According to r2SCAN+rVV10, single Na atom on freestanding monolayer 1H-MoS$_2$ with an O_S substitutional defect in the upper face (at the highest point of the minimum-energy path through the sheet) has a shortest sodium–sulfur distance of 2.42 Å and an energy cost of deforming the sheet of 6.92 eV.